Calculated properties

[HSE06 ΔSCF on r2SCAN+rVV10 geometries] bare (0001) face of beta-Si₃N₄, C atom (bonded to 3 H and Si; C-Si 1.85 Å; one of 5 alike) of intact adsorbed SiMe3(NHSiMe3), coverage 0.67 × 10¹⁴ cm⁻² (remark: its lab check passed, but had no case like this; the surface is metastable, as it has a lower form; at best metastable, as a reacted form is lower): core-level C 1s binding energy (from the vacuum level of the adsorbate-free surface, calibrated to one measured line) = 290.26 eV
[PBEsol ΔSCF on r2SCAN+rVV10 geometries] bare Ge(100) in the p(2×2) buckled-dimer reconstruction, C atom (bonded to H, C and S, and to Ge of the surface; one of 2 alike) of intact adsorbed thiophene, coverage 0.78 × 10¹⁴ cm⁻² (remark: its lab check passed, but had no case like this): core-level C 1s binding energy (from the vacuum level of the adsorbate-free surface, calibrated to one measured line) = 289.58 eV